DFT results

TiTaCo2Al2Ni2 (space group Cm)
functional: PBEsol
remark: doubtful: the cell and its end members may not have kept one structure
alloy formation enthalpy from the Pmm2 parent compounds TiTaCo2Al4 and TiTaCo2Ni4: -12.27 meV/atom

KFeCl4 (space group P21/c), (001) surface, 9.7 Å film
functional: HSE06
ionization energy: 8.55 eV

Cu2HgSiSe2Te2 (space group Fmm2), In(Hg) defect, 1 of 4 replaced
functional: r2SCAN
a-axis length: 8.586 Å
length of lattice vector b: 8.485 Å
cell length c: 11.18 Å
mean distance between the dopant and its 4 nearest neighbours: 2.840 Å
ΔV/V (per-atom volumes): 0.666 %

MgZnO2 (space group Pmm2), Ag substituting for Zn (site 2 of 3), 1 in 8
functional: HSE06
calculated largest Eg near the Fermi energy: 1.916 eV
calculated E_LUMO − E_HOMO: 0.069 eV
total spin moment per cell: 1 μ_B
highest spin magnetic moment among all atomic sites: 0.285 μ_B
lab value: Mg0.5Zn0.5O (alloy): band gap 4.5 eV (film, metastable solid solution)

(10-11)-oriented Na2ThAs2 surface (space group P-3m1), 13.7 Å slab
functional: PBEsol
remark: doubtful: the gap is so narrow that the bands may be crossed or inverted
calculated minimum vertical band gap: 0.053 eV

Pt2Se3Te (space group Pm), 2D sheet, 3L
functional: rev-vdW-DF2
calculated band gap: 0.00 eV

TaNbSbO7F (space group Amm2)
functional: HSE06
me*: 0.34 m_e

GeAs2Te4 (space group R-3m), Ti substituting for Ge, 1 in 4
functional: LDA+SOC
remark: doubtful: the moment doesn't fit the electron count, so bands are partly filled on this k-mesh
total spin moment per cell: 0.548 μ_B
highest spin magnetic moment among all atomic sites: 0.507 μ_B
highest atom-resolved orbital moment mL in absolute value: 0.009 μ_B

CsK2CdF5 (space group Immm)
functional: r²SCAN+SOC
me*: 0.54 m_e

ZrTiSe2S2 (space group P2/m)
functional: r²SCAN+D3(BJ)
atomic volume: 22.4 Å^3/atom

HfTaSe3Te (space group P3m1)
functional: r²SCAN+rVV10+SOC
average DOS within approximately ±0.4 eV of the Fermi level: 0.359 states/eV per atom

Cu2Si (space group P4/nmm)
functional: r2SCAN
average DOS within approximately ±0.4 eV of the Fermi level: 0.306 states/eV per atom

Ca2Rh6B (space group Fm-3m)
functional: HSE06
remark: doubtful: it includes the strain energy of another functional's geometry
ΔHf: -0.43 eV/atom

(001)-oriented Mg8PdAu2 surface (space group Immm), 18.7 Å slab
functional: HSEsol
average DOS within approximately ±0.2 eV of the Fermi level: 0.345 states/eV per atom

CsIBrF (space group I4/mmm)
functional: PBEsol+D3(BJ)
direction-averaged hole mass mh (harmonic mean): 1.828 m_e

Pb2TiSnO6 (space group P4/mmm)
functional: PBEsol
elastic stiffness coefficient c44: 88.41 GPa
Poisson's ratio (Voigt–Reuss–Hill average): 0.281
polycrystalline longitudinal sound velocity: 5.823 km s⁻¹
transverse elastic wave velocity in the polycrystal: 3.213 km s⁻¹
θD^el: 456.2 K
direction-averaged hole mass mh (harmonic mean): 0.493 m_e